Computed values

| Compound | Case | Theory | Remark | q(EF = E_VBM), GaAs [e] | Stable defect charge state at EF = EC of GaAs [e] |
|---|---|---|---|---|---|
| As_2O≡Ga• centre near the interface of Al2O3 on Ga-terminated GaAs(001) | 0.7 Å from interface 1 into the GaAs, whose upper (001) face is cation-terminated and abuts Al2O3 | DFT-HSE06 | one site in one model; shallow levels aren't counted | 1 | -1 |
| Ga on As's site near the interface of pseudomorphic Al0.25Ga0.75As on GaAs(001) | 4.9 Å into the Al0.25Ga0.75As from interface 1, at a site bonded to 1 Al + 3 Ga | DFT-r2SCAN | one site in one model; shallow levels aren't counted | 0.00 | -2 |
| Ga dangling bond (backed by three As) with added H near the interface of HfO2 on GaAs(110) | 0.9 Å below interface 1 on the GaAs side, top HfO2/GaAs(110) interface | TASK | one site in one model; shallow levels aren't counted; a lower structure may be missing | 0.00 | -2 |